Calculated properties

When AgScS2 (space group C2/m, no. 12) is calculated with DFT-r2SCAN, the field gradient Vzz (Ag) is 11.9 ×10²¹ V/m², the field gradient's asymmetry (Ag) is 0.80, the field gradient Vzz (Sc) is 0.23 ×10²¹ V/m², the field gradient's asymmetry (Sc) is 0.50, the quadrupole coupling size (Sc) is 1.23 MHz and the highest NQR line (Sc) is 0.257 MHz.
We ran r²SCAN+U on Li4Ti3V3Sb2O16 (space group P1) and found that its mean Bader charge (Li) is 0.90 e, its mean Bader charge (Ti) is 2.34 e, its mean Bader charge (V) is 2.01 e, its mean Bader charge (Sb) is 2.01 e and its mean Bader charge (O) is -1.29 e.